First-principles data

TM gives neutral antisite Li on the Si sublattice in Li2BaSiTe4 (I-42m) (32-atom supercell) (remark: doubtful: the moment doesn't fit the electron count, so bands are partly filled on this k-mesh) a total spin moment ms of the cell of 1.891 Bohr magnetons and a maximum local spin moment of 0.163 Bohr magnetons.
PBEsol predicts that a Lu atom occupying a Mg lattice site in ringwoodite (magnesium orthosilicate) (1 out of 8) (remark: doubtful) has a total spin moment ms of the cell of 0.375 Bohr magnetons.